{"formula": "W3MoSe8", "sg": "Pmm2", "xc": "r2SCAN+rVV10", "calculated maximum gap around the Fermi energy [eV]": 1.056, "calculated energy separation between the highest filled and lowest empty states [eV]": 1.056}
{"formula": "NaLiCl2(11-20) surface", "sg": "R-3m", "case": "11.3 Å film", "xc": "PBE+D3(BJ)", "remark": "doubtful: it includes the strain energy of another functional's geometry", "γ_surf [J/m²]": 0.5}